According to r2SCAN meta-GGA, a vacancy of O next to interstitial H in Si2N2O (Cmc21) (remark: the atom fills the vacancy) has a trap level Et − Ev (-/+) of 3.08 eV. According to r2SCAN meta-GGA, a (100) slab of cubic antiperovskite ClNa3O (top layer a half-occupied layer of NaCl, then Na2O, from the bulk band edges) has an ionization energy of 3.74 eV. At the r2SCAN meta-GGA level, the (10-11) surface of HgMo6S8 (R-3) (ending in half a plane of Hg over S) shows a workfunction of 4.78 eV. At the HSE06 hybrid DFT level, a S_{N} center in CdGaNO (Pca2_1, #29) shows a trap level Et − Ev (0/+) of 1.63 eV and a trap depth Ec − Et (0/+) of 0.02 eV. According to HSE06 hybrid DFT, a (110) slab of As2OSSr5 (P4/mmm, #123) (top layer a half-occupied layer of Sr, then Sr3As2OS, from the bulk band edges) has an EA of 0.72 eV. According to HSE06 hybrid DFT, a (011) slab of CrGe2S14Y6 (P1, #1) (top layer S, then S and Y, from the bulk band edges) has an ionization energy of 5.17 eV. According to r2SCAN meta-GGA, the (F_{O}–F_{O}) defect complex in C-type O3Y2 has a trap level Et − Ev (0/2+) of 3.92 eV, a trap level Et − Ev (-/0) of 4.45 eV and a trap level Et − Ev (2-/-) of 4.78 eV. At the r2SCAN with HSE06 band edges level, Mg on Y's site in M'-YTaO4 (P2/c) shows a luminescence band width at room temperature for capture of an electron by the defect with charge 0 of 0.74 eV. According to r2SCAN meta-GGA, a dilute Cu solute in CV3Zr3 (Fd-3m, #227) (remark: it replaces V; with a chemical potential of 0.0 eV for the replaced atom) has a solution energy relative to the elemental solute of -0.49 eV. According to r2SCAN meta-GGA, Ag and Ir on each other's sites in Ag2IrZn3 (Cmmm, #65) (charge: 0) has a formation energy of a pair of neighbouring anti-site defects of -0.06 eV. At the r2SCAN+rVV10 level, a (001) slab of AsBiN (Cm, #8) (top layer N, then N, Bi and As, from the bulk band edges) shows an EA of 3.27 eV. At the r2SCAN meta-GGA level, Ac3Cl3NbO6 (P2_1/m, #11) shows a μ0M of 0.050 T.